Calculated properties

rhombohedral SbAs3 (R3m) / PET-OMat-S (machine-learned potential) (remark: doubtful: the cell and its end members may not have kept one structure) / energy of mixing from Sb and As in the R-3m structure: 9.423 meV/atom
rhombohedral Sb3As (R-3m) / PBE / energy of mixing from Sb and As in the R-3m structure: 14.71 meV/atom